First-principles data

Formula & Space group & System & Theory & Theoretical bandgap energy [eV] \\
\hline
ScAs$_{3}$Se$_{6}$ & R3m, No. 160 & on the lattice of ScSb3Se6 & GW (G0W0 from PBEsol) & 0.66 \\
BaSnTeO$_{6}$ & P-6c2, No. 188 & - & HSE & 4.45 \\